Simulation summary

Q: What does optB88-vdW//rev-vdW-DF2 give for cyclo[C(CHC)CCCHCH]* → CCHCHC(C)CHC* on Ir(111) (remark: not checked against measurements)?
A: The reaction energy (each species adsorbed separately) is -0.80 eV.

Q: What does optB88-vdW//r²SCAN+rVV10 give for RuO4 adsorbed on methylated amorphous SiO₂ with 2.8 Si-CH₃/nm² and 1.4 OH/nm² (model of SiOCH) (slab cell with a surface area of 1.45 nm²) (remark: not checked against measurements; a lower, reacted state exists; one patch of a glass that a learned potential made; the slab may have a lower form)?
A: The molecular adsorption energy (negative if bound) is -0.69 eV.

Task: estimate the ωB97M-V//ωB97X-D3(BJ) result for the gas-phase dissociation InClBr2 → InClBr + Br (remark: not checked against measurements).
Answer: bond dissociation energy at 0 K 3.11 eV

Q: What does scalar-relativistic Hartree-Fock give for an isolated pair of neutral Al and Re atoms (lowest electronic state found, relative to the separate atoms) (remark: not checked against measurements)?
A: The interaction energy (0.25 Å apart) is 9175.1 eV, the interaction energy (0.3 Å apart) is 5834.2 eV, the interaction energy (0.35 Å apart) is 3906.5 eV, the interaction energy (0.4 Å apart) is 2722.1 eV, the interaction energy (0.45 Å apart) is 1945.2 eV and the interaction energy (0.5 Å apart) is 1408.2 eV.

Task: estimate the binary-encounter-Bethe (BEB) theory on Hartree-Fock orbitals with an ωB97M-V threshold result for gaseous AuS (name: gold monosulfide) (remark: not checked against measurements; Hartree-Fock's electronic state may differ from DFT's).
Answer: electron-impact ionization rate coefficient (Maxwellian electrons, kT = 2 eV) 4.2e-16 m³/s, electron-impact ionization rate coefficient (Maxwellian electrons, kT = 3 eV) 3e-15 m³/s, electron-impact ionization rate coefficient (Maxwellian electrons, kT = 5 eV) 1.7e-14 m³/s and electron-impact ionization rate coefficient (Maxwellian electrons, kT = 10 eV) 7.6e-14 m³/s

Q: What does one-shot HSE06 on r²SCAN+rVV10 orbitals and geometries give for a free-standing (010) slab of monoclinic (P21/c) HfO₂ with 6 cation layers (each face with 2 extra O in peroxide form per 26 Å² surface cell) (remark: not checked against measurements)?
A: The surface energy (mean of both faces, relative to the crystal and free O2 at 0 K) is 1.74 J/m², the energy relative to the bulk monoclinic (P21/c) phase and free O2 at 0 K is 478.0 meV per cation, the energy change from the bare film (per O added as a peroxide, taking up O2, negative if favorable) is 0.256 eV and the change in ionisation energy from the bare film (from the bulk band edge, mean of both faces) is -0.10 eV.

Task: estimate the PBEsol on HSE06 geometries result for a Fe_Al center in α-Al₂O₃ (R3̄c) (charge -2, spin 3/2, about C3 symmetry, nucleus: Al with 6 O at 1.83 to 1.99 Å, 3.38 Å from the atom with the most spin, mean of 3 alike).
Answer: quadrupole coupling eQVzz/h of ²⁷Al -6.90 MHz and net spin on the atom (in its Voronoi cell) 0.001 electrons

Task: estimate the r²SCAN+rVV10//rev-vdW-DF2 result for the MoSi₂(101̄1) surface reaction CH₃CH₂CH₂C* → CH₃CH₂CHC* + H* (hexagonal crystal structure, Si-terminated slab) (remark: not checked against measurements).
Answer: reaction energy (each species adsorbed separately) -0.27 eV

Q: What does harmonic transition-state theory on r²SCAN+rVV10//rev-vdW-DF2 give for the reaction CHC* → C2* + H* on Si-terminated NiSi2(111) (remark: the same calculation in rev-vdW-DF2 missed its lab check on barriers)?
A: The log10 of the forward rate constant in s⁻¹ (200 °C) is 0.7, the log10 of the forward rate constant in s⁻¹ (300 °C) is 2.9, the log10 of the forward rate constant in s⁻¹ (400 °C) is 4.4 and the log10 of the backward rate constant in s⁻¹ (300 °C, per site at unit coverages) is 5.4.

Q: What does LAK with a full core hole on r²SCAN geometries give for an O atom (of a hydroxyl; neighbours Zn at 1.93 Å (which has 4 O), In at 2.13 Å (6 O), Zn at 2.17 Å (5 O); H at 0.979 Å; 0.98 Å from the defect) at interstitial H (charge +1; as a hydroxyl; nearest metals Zn at 2.2 Å, Zn at 2.4 Å, In at 2.5 Å, Ga at 2.7 Å and Ga at 2.8 Å) in non-crystalline InGaZnO₄ (broadening = 1 eV, energy calibrated to expt. ZnO peak) (remark: not checked against measurements; a learned potential made the glass)?
A: The peak cross-section of the O K-edge absorption (the only peak) is 1.25 Mb.

Task: estimate the transition-state theory on optB88-vdW//r²SCAN+rVV10 result for MoCl5 adsorbed on a full inhibitor layer of (dimethylamino)dimethyl(octyl)silane (bound by SiMe2(nOct)(NMe2) → SiC11H26N* + CH3*; 1.3 per nm²), less one molecule per cell, on clean W(110) (slab cell with a surface area of 1.48 nm²) (remark: not checked against measurements; the inhibitors move aside, over an unknown barrier; with estimated vibrations).
Answer: Arrhenius activation energy of molecular desorption (400 °C) 6.31 eV, log10 of the rate constant of molecular desorption in s⁻¹ (250 °C) -42.2, log10 of the rate constant of molecular desorption in s⁻¹ (400 °C) -28.6 and log10 of the rate constant of molecular desorption in s⁻¹ (550 °C) -20.0

Task: estimate the ωB97M-V/C-PCM//B3LYP-D4 result for the breaking of the Zr-O bond in a cluster model of ZrO₂, Zr(OH)₂F-OZr(OH)₃, by HF with H₃O⁺ participation in the aqueous phase (3 extra explicit H2O, [preassociated etchant] = 1 M, via initial coordination of the entering group to the metal) (remark: this method missed its lab check; the metal has fewer neighbors than in many solids, so may react far more easily than its film; the metal may hold too few waters; ωB97M-V's barriers on metals are below measured ones; forms with a further bridge, which can be much lower, were left out).
Answer: Gibbs energy barrier at 25 °C (largest rise from the reactants or any minimum reached first) 73.8 kJ/mol and log10 of the Eyring rate per bond in s⁻¹ (25 °C, 1 mol/L of preassociated etchant) -0.1

Q: What does HSE06 ΔSCF give for an O atom (bonded to 3 Hf at 2.05 to 2.26 Å; 4.9 Å into the amorphous HfO2 from the SiO2/HfO2 interface nearest the channel's lower face) in a stack of HfO2/SiO2 on Si(001) (model 2) (remark: atoms' shifts narrowly missed their lab check; one small model of the interface; includes this model's interface dipole)?
A: The core-level O 1s binding-energy shift (relative to the mean line inside the amorphous SiO2 on the channel's upper face) is -2.01 eV.

Q: What does ωB97M-V//ωB97X-D3(BJ) give for the gas-phase abstraction Ru(dmpd)2 + OH → Ru(CH3C(CH2)CHC(CH2)CH2)(dmpd) + H2O (dmpd: 2,4-dimethylpentadienyl) (remark: this method missed its lab check on transition metals' reaction enthalpies)?
A: The reaction enthalpy at 298 K is -86.0 kJ/mol, the Gibbs energy of reaction at 100 °C and 1 bar is -94.2 kJ/mol, the Gibbs energy of reaction at 200 °C and 1 bar is -96.0 kJ/mol, the Gibbs energy of reaction at 300 °C and 1 bar is -97.6 kJ/mol and the Gibbs energy of reaction at 400 °C and 1 bar is -99.2 kJ/mol.

Task: estimate the RPBE//rev-vdW-DF2 result for the reaction Ti(CH3NCH2)(N(CH3)2)2(Cp)* → Ti(N(CH3)2)2(Cp)* + CH3NCH2* on Si-terminated C49-TiSi2(021) (axes a < c < b).
Answer: activation barrier from the adsorbed reactant 1.25 eV

Q: What does r²SCAN molecular dynamics give for the As primary knock-on atom (PKA) in AsGa (F4̄3m) (primary knock-on atom with 4 bonds to Ga, directed along [-0.2 -1 -0.57], 29° from head-on with a bonded neighbor, aimed 1.2 Å wide of the Ga atom 2.1 Å ahead, 144-atom system at 0 K) (remark: not checked against measurements)?
A: The energy stored in the relaxed damage (after a recoil of 22.6 eV) is 2.65 eV and the energy stored in the relaxed damage (after a recoil of 24.8 eV) is 5.30 eV.